Simulation summary

| Formula | System | Theory | Remark | Result |
|---|---|---|---|---|
| amorphous InGaZnO4 of low density (4.75 g/cm³) | O atom (bonded to 1 In, 1 Ga and 1 Zn; 3.78 Å from the defect) at an O vacancy (charge +2; the missing O was bonded to 3 In; nearest metals In at 2.2 Å, In at 2.3 Å, In at 2.6 Å, Ga at 3.3 Å and Zn at 3.7 Å) | HSE06 on r²SCAN geometries | such values missed their lab check; a learned potential made the glass; includes a lasting rearrangement of the glass | ¹⁷O quadrupolar coupling constant C_Q 4.00 MHz |
| α-cristobalite SiO₂(101) surface with 4.9 single silanol groups per nm² | surface O atom (bonded to H and Si, and to Zr of the adsorbate; donating an H bond to O; 0.1 Å below the adsorbate-free surface's top heavy atom) beside intact adsorbed ZrCl4, areal coverage of 0.61 per square nanometer | r²SCAN on r²SCAN+rVV10 geometries | - | O Bader charge (ground state) -1.49 e; final-state Bader charge of O, including the core-hole charge -0.94 e |